{"compound": "beta-Ga2O3", "space_group": "C2/m", "system": "native Ga interstitial neighboring a Ca-for-Ga substitution, charge +1, spin 1/2, on the Ga site with 6 O at a mean 2.00 Å, about C1 symmetry, nucleus: Ca with 6 O at 2.16 to 2.30 Å, part of the defect, 5.9 Å from the atom with the most spin", "method": "PBEsol on HSE06 geometries", "remark": "this charge is never the stable one; the isotropic part lacks core polarization", "a_iso for calcium-43 [MHz]": -0.35, "anisotropic ⁴³Ca hyperfine constant b (A∥ = a + 2b) [MHz]": -0.04}